Computed values

| compound | space group | theory | remark | formation energy from the elements [eV per atom] |
|---|---|---|---|---|
| TiNiSi$_{2}$ | P4/mmm | PET-OMat-S (machine-learned potential) | - | -0.50 |
| SnHfS$_{3}$Te | P3m1 | DFT (LDA) | - | -0.94 |
| RbKBi2P2O | I4mm | DFT (r2SCAN) | - | -0.42 |
| CaSn2Cu3O6 | P4mm | r2SCAN+D3(BJ) | - | -1.22 |
| NaBiPb$_{2}$O$_{6}$ | C2/m | MACE-MPA-0 (machine-learned potential) | - | -1.16 |
| Ca2Pd2Zn | Immm | AM05 | doubtful: it includes the strain energy of another functional's geometry | -0.62 |
| La$_{3}$Ni$_{2}$Sn$_{7}$ | Cmmm | DFT (PBEsol) | - | -0.71 |
| In4AlP3As2 | I-4m2 | DFT (r2SCAN) | - | -0.42 |